Simulation summary

- amorphous Si3N4 surface with 4.3 NH2 nm⁻² and 4.3 NH nm⁻², tetrakis(dimethylamido)hafnium adsorbed on a full inhibitor layer of HCOOH (bound by HCOOH + NH2* → CHO2* + NH3; 4.3 per nm²), lateral cell area: 1.16 nm²: rev-vdW-DF2//r2SCAN+rVV10 (remark: not checked against measurements; one patch of a glass that a learned potential made; the slab has a lower form) E_ads of the molecule (negative = bound) -0.87 eV
- diamond cubic Si (Fd-3m, No. 227), antimony-fluorine pair (Sb_Si–F_i), most stable configuration of each charge state: r2SCAN (remark: the pair may not be bound) lowest eigenvalue of the elastic dipole tensor in charge state +2, with the Fermi level at the VBM (positive for lattice expansion) 11.5 eV, intermediate principal double-force moment of the defect (elastic dipole, positive = expansive), charge +2, Fermi level at the top of the valence band 11.6 eV, P1 in the +2 charge state for EF = Ev (elastic dipole principal values ordered P1 ≥ P2 ≥ P3, positive for dilatation of the crystal) 23.8 eV
- gas-phase reaction Al(CH3CH(CH2)CH3)2(acac) → AlH(CH3CH(CH2)CH3)(acac) + CH3C(CH2)CH3, acac: acetylacetonate: transition-state theory on CCSD(T)//PBE0-D3(BJ) with Lindemann falloff (remark: the same calculation in ωB97M-V missed its lab check on main-group rates) log10 of the rate constant in s⁻¹ at 300 °C in 100 Pa of N2 -5.5
- amorphous In-Zn oxide (In:Zn = 1:3), O atom (neighbours Zn at 1.84 Å (which has 4 O), Zn at 1.84 Å (4 O), In at 2.11 Å (4 O); H at 2.26 Å; 2.26 Å from the defect) at an O vacancy holding one H (charge -1; as H on metal; the missing O was bonded to 1 In and 3 Zn; nearest metals In at 1.4 Å, Zn at 1.8 Å, Zn at 2.1 Å, Zn at 2.7 Å and Zn at 3.3 Å): HSE06 on r2SCAN geometries (remark: such values missed their lab check; a learned potential made the glass; it may ionize in a larger cell; metals trap two of the electrons, and in HSE06 such forms are almost never as stable as charge +1) NQCC C_Q for ¹⁷O 5.96 MHz, electric-field-gradient (EFG) asymmetry η 0.22
- reactant complex of the gas-phase reaction Hf(N(CH3)2)4 + SiH(NH2)3 → HfH(N(CH3)2)3 + Si(NH2)3(N(CH3)2), singlet; second reactant: a molecular model of a hydride on nitride; surface modeled: silicon nitride: r2SCAN-D4//ωB97X-D3(BJ) (remark: not checked against measurements) enthalpy relative to the separated reactants at 298 K -81.4 kJ/mol
- freestanding AlN thin film with (0001) orientation and 6 cation layers derived from the wurtzite structure (P63mc), 2×2 cell, adsorbates: OH⁻ (positive face) and H⁺ (negative face), coverage 2 per 33 Å² on each face: r2SCAN+rVV10 (remark: not checked against measurements) average bond length of 4-fold coordinated O at the positive polar surface 1.90 angstrom, average Bader charge of 4-fold coordinated O on the positive polar surface -1.73 e
- Co (Fm-3m, No. 225), O–vacancy complex, ferromagnetic phase: RPBE (remark: not checked against measurements) log10 of the vacancy-to-host-atom ratio at which half of the oxygen is trapped at 100 °C -14.3, log10 of the vacancy-to-host-atom ratio at which half of the oxygen is trapped at 400 °C -8.3, log10 of the vacancy-to-host-atom ratio at which half of the oxygen is trapped at 800 °C -5.6
- splitting of a free ZnI2 molecule into neutral ZnI and I fragments: CCSD(T)//ωB97X-D3(BJ) (remark: not checked against measurements) bond dissociation energy at 0 K 3.22 eV
- bare rutile TiO2(110), etch step Br2(g) → Br (on 1 O) + Br (on 1 Ti) (Br2 breaking its Br-Br bond), 1.15 nm² cell: HSE06-D3(BJ)//r2SCAN+rVV10 (remark: not checked against measurements; sensitive to the slab's thickness) barrier height measured from the adsorbed state 1.05 eV, transition-state energy vs. reactants at infinite separation 0.24 eV, activation energy of the reverse reaction 0.75 eV, highest overall barrier between any state and a later state on the energy profile 1.05 eV
- TiN (Fm-3m), dissolved Mo, rich limits set by the pure elements or spontaneous vacancies, ignoring other compounds: r2SCAN (remark: this method missed its lab check) equilibrium activation energy Q for diffusion via Ti vacancies in the Ti-rich limit, measured from its lowest-energy site 6.31 eV, equilibrium activation energy Q for diffusion via Ti vacancies in the N-rich limit, measured from its lowest-energy site 4.09 eV
- short-circuited thin-film capacitor of (001)-oriented P4mm KNbO3 contacted by the VO2 planes of two SrVO3(001) electrodes, 17 cation planes thick, ending in KO, cubic perovskite SrVO3 strained to fit the film, abrupt single-domain model, planes counted from the interface that the polarization points away from: r2SCAN+rVV10 (remark: not checked against measurements) layer-resolved out-of-plane cation–anion polar shift (cation layer 1) 0.08 angstrom, layer-resolved out-of-plane cation–anion polar shift (cation layer 2) 0.15 angstrom, layer-resolved out-of-plane cation–anion polar shift (cation layer 3) 0.10 angstrom, layer-resolved out-of-plane cation–anion polar shift (cation layer 4) 0.15 angstrom, layer-resolved out-of-plane cation–anion polar shift (cation layer 5) 0.10 angstrom, layer-resolved out-of-plane cation–anion polar shift (cation layer 6) 0.15 angstrom
- Ta(CH3)2* decomposition to Ta(CH3)* and CH3* over the N-terminated (10-11) facet of epsilon-TaN: harmonic transition-state theory on rev-vdW-DF2 (remark: this method missed its lab check on barriers) decadic logarithm of the forward rate coefficient in s⁻¹ at 200 °C 6.4, decadic logarithm of the forward rate coefficient in s⁻¹ at 300 °C 7.6, decadic logarithm of the forward rate coefficient in s⁻¹ at 400 °C 8.5, log10 of the reverse rate constant in s⁻¹ at 300 °C, per site at unit coverages 7.5
- bare (0001) face of ruthenium, reaction AlCl3 → AlCl2* + Cl* at a full inhibitor layer of (dimethylamino)trimethylsilane (bound by SiMe3(NMe2) → SiC5H14N* + ½ H2; 1.9 per nm²), less one molecule per cell,, lateral cell area: 1.57 nm²: optB88-vdW//r2SCAN+rVV10 (remark: not checked against measurements; an unconfirmed saddle) ETS − E(separated reactants) -2.54 eV, barrier height measured from the adsorbed state 0.08 eV, change in transition-state energy on inhibition, inhibited minus uninhibited, most favourable site on each surface -0.33 eV
- individual Ti atom on a free-standing 1H-MoSe2 membrane with a hole of one Mo atom and the six Se atoms bonded to it: HSE06+rVV10 on r2SCAN+rVV10 geometries (remark: the same calculation in r2SCAN+rVV10 missed its lab check; may not be converged; the empty opening is metastable) energy at the top of the pass-through barrier, relative to the atom far from the sheet -5.85 eV, energy at the top of the pass-through path measured from the adatom state on the pristine monolayer -3.99 eV
- a-InGaZnO (In:Ga:Zn = 1:1:4), Zn atom (bonded to 4 O; 3.44 Å from the defect) at an O vacancy holding one H (charge -1; as H on metal; the missing O was bonded to 1 In, 1 Ga and 2 Zn; nearest metals Zn at 1.6 Å, In at 1.6 Å, Zn at 2.1 Å, Zn at 2.4 Å and Ga at 2.9 Å): r2SCAN (remark: such values missed their lab check; a learned potential made the glass; it may ionize in a larger cell; metals trap two of the electrons, and in HSE06 such forms are almost never as stable as charge +1; the sign means little, as η is near 1) ⁶⁷Zn quadrupolar coupling constant C_Q -23.3 MHz, electric-field-gradient (EFG) asymmetry η 0.90
- WSi2 (I4/mmm, No. 139), freestanding (001) thin film (t = 1.17 nm), 9 atomic layers, Si termination top and bottom, bulk-truncated d12(Si–W) = 1.29 Å: r2SCAN (remark: this method missed its lab check on elements' work functions) Φ 4.60 eV
- surface-bound BH on the (111) facet of molybdenum, simulation cell of 1.2 nm² in the surface plane: RPBE//rev-vdW-DF2 mean reaction energy per adsorbate for forming the adlayer from BH3(g) and H2(g), at 20.0 nm⁻² -1.44 eV, mean reaction energy per adsorbate for forming the adlayer from BH3(g) and H2(g), at 22.5 nm⁻² -1.32 eV
- organosilicate glass (SiCOH) with 25% of its bridges as Si-CH2-Si (Si32C16O48H32 model), reaction Si-C + NH3 → Si-NH2 + H-C of one molecule with one Si-C bond, at one 1.84 Å bond picked for a low product, with the attacked Si bonded to 3 O and 1 C, and the leaving C to 2 H and 2 Si at angles of 106°, 111° and 117° to the bond, in the product: r2SCAN+rVV10 (remark: the glass is a bond-switching model) distance between the attacked Si and the leaving C 3.94 angstrom, distance between the attacked Si and the N of the molecule 1.70 angstrom, separation between the incoming molecule's N and the transferred H 2.76 angstrom, C(leaving)–H(transferred) distance 1.09 angstrom
- wurtzite ZnO with Mg on 50% of the cation sites, (0001) film at -1% biaxial strain, one quasi-random Zn24Mg24O48 cell, single domain: PBEsol (remark: the same calculation in r2SCAN+rVV10 missed its lab check) effective thin-film piezoelectric coefficient d33,f (substrate-clamped, along the surface normal) 6.63 pm/V
- 2H-MoSe2 (P63/mmc, No. 194), lanthanum-on-molybdenum substitution (La_Mo), under the most favourable growth conditions for the dopant, Δμ_La = -5.51 eV and Δμ_Mo = -1.67 eV relative to the elemental phases: r2SCAN+rVV10 with HSE06 band edges (remark: not converged with the cell's size; not checked against measurements) formation energy in the 0 charge state with the Fermi level at the valence band maximum 5.04 eV
- isolated W adatom at a close-packed step edge of Ag(100): RPBE (remark: the adatom is metastable, as it's lower once it enters or rearranges the surface) step-foot site energy referenced to the terrace -0.389 eV
- V_O–2F complex near the interface of a-HfO2 on a-In2O3, at a depth of 2.0 Å in amorphous HfO2 from interface 1: TASK (remark: one site in one model; the glass itself may hold the carrier; the same calculation in HSE06 missed its lab check) Fermi level above the amorphous In2O3 VBM at which charge states +1 and 0 have equal formation energy 0.11 eV
- 4H-SiC, vanadium-on-silicon substitution, 4H, Si(k) site, q = +1, defect concentration 1×10²⁰ cm⁻³, free-carrier scattering neglected: PBEsol (partly with r2SCAN force constants) + T-matrix and Boltzmann transport (remark: the same calculation in r2SCAN missed its lab check on dopants that give free carriers; the defect's scattering is probably a little low; from a small supercell, whose images affect the defect strongly) 300 K lattice thermal conductivity k⊥c 246 W/m-K, c-axis lattice thermal conductivity κL at 300 K 212 W/m-K
- Rh (Fm-3m, No. 225), freestanding (100) thin film (t = 0.76 nm), slab of 4 atomic layers, ordered N adlayer (6.9 atoms/nm²) on the top surface, 300 K, transport along [001]: RPBE on rescaled r2SCAN geometries (remark: not checked against measurements) ballistic Landauer conductance per unit width at μ − EF = -0.2 eV 14.1 G₀/nm, ballistic Landauer conductance per unit width at μ − EF = -0.1 eV 15.2 G₀/nm, ballistic Landauer conductance per unit width at μ − EF = +0.1 eV 12.4 G₀/nm, ballistic Landauer conductance per unit width at μ − EF = +0.2 eV 13.3 G₀/nm